Computed values

r2SCAN run on titanium disilicide (space group No. 70), chromium dopant on a silicon site (Cr_{Si}), element-rich limits at μ_i = μ_i(pure element) or where a vacancy formation energy reaches zero, other compounds neglected (remark: not checked against measurements) finished: Cr impurity formation energy in the Ti-rich limit, referenced to bulk Cr = 1.02 eV, Cr impurity formation energy in the Si-rich limit, referenced to bulk Cr = 1.81 eV
r²SCAN+rVV10 run on Sc2O3 with an amorphous structure, one H2 molecule, lowest-energy interstitial site of one cell, centre 2.01 Å from the nearest pristine host atom, shortest contact with the host H···O 1.98 Å (remark: not checked against measurements; a learned potential made the glass; for the intact gas, which may also react with the glass) finished: ΔE_sol (free gas → dissolved state, negative if exothermic) = 0.41 eV, zero-point energy correction to the solution energy = 0.18 eV
r²SCAN+rVV10 on rescaled r²SCAN geometries run on Ta2AlC (space group No. 194), V_C–F complex, F at C vacancy, 3 Ta and 3 Al neighbours, vacancy formation included, F2 gas and elemental C references (remark: not checked against measurements; a site further from the vacancy may bind it more) finished: solution energy without ZPE correction = 0.62 eV, solution energy E_sol with r²SCAN ZPE = 0.66 eV
DD-PBE0 on r²SCAN geometries run on additional iridium atom in the amorphous Hf2Si2O5N2 matrix, q = +3, midgap Fermi level, mean over the most stable site in each supercell (remark: not checked against measurements; a learned potential made the glass) finished: E_sol (ref. free Ir atom) = -2.22 eV
r2SCAN run on hafnium diboride (space group No. 191), chromium interstitial (Cr_{i}) (remark: not checked against measurements; may not be converged with the cell's size; it pushes an atom of B off its site) finished: solution energy of Cr relative to bulk Cr = 10.16 eV
r2SCAN run on niobium disilicide (space group No. 180), potassium dopant on a niobium site (K_{Nb}), element-rich limits at μ_i = μ_i(pure element) or where a vacancy formation energy reaches zero, other compounds neglected (remark: not checked against measurements) finished: K impurity formation energy in the Nb-rich limit, referenced to bulk K = 7.41 eV, K impurity formation energy in the Si-rich limit, referenced to bulk K = 5.81 eV
RPBE on r²SCAN geometries run on nickel disilicide (space group No. 225), lanthanum dopant on a nickel site (La_{Ni}) (remark: not checked against measurements) finished: solution energy of La relative to bulk La and bulk Ni = 5.02 eV
RPBE on r²SCAN geometries run on dinickel silicide (space group No. 62), yttrium dopant on a silicon site (Y_{Si}), element-rich limits at μ_i = μ_i(pure element) or where a vacancy formation energy reaches zero, other compounds neglected (remark: not checked against measurements) finished: Y impurity formation energy in the Ni-rich limit, referenced to bulk Y = 0.31 eV, Y impurity formation energy in the Si-rich limit, referenced to bulk Y = 1.85 eV
r²SCAN on r²SCAN+rVV10 geometries run on In2O3 with an amorphous structure, one He atom, lowest-energy interstitial site of one cell, centre 2.41 Å from the nearest pristine host atom, shortest contact with the host He···O 2.50 Å (remark: not checked against measurements; a learned potential made the glass) finished: ΔE_sol (free gas → dissolved state, negative if exothermic) = 0.25 eV
PBEsol on r²SCAN geometries run on rhenium (space group No. 194), substitutional scandium atom (Sc_{Re}) (remark: not checked against measurements) finished: solution energy of Sc relative to bulk Sc = 1.20 eV
r2SCAN run on an extra Rh atom in phosphosilicate glass with one P to eight Si, charge -1, Fermi level at mid-gap, mean over cells' lowest sites (remark: not checked against measurements; the glass is a bond-switching model) finished: solution energy relative to bulk Rh = 4.12 eV, E_sol (ref. free Rh atom) = -1.29 eV
r²SCAN+rVV10 run on amorphous SiOₓ with x = 1.5 (modelled as Si44O66), one HF molecule, at one cell's lowest site, centred 2.74 Å from the nearest atom of the undisturbed glass, closest contact H to O 1.75 Å (remark: not checked against measurements; the glass is a bond-switching model) finished: ΔE_sol (free gas → dissolved state, negative if exothermic) = -0.60 eV, zero-point energy correction to the solution energy = 0.07 eV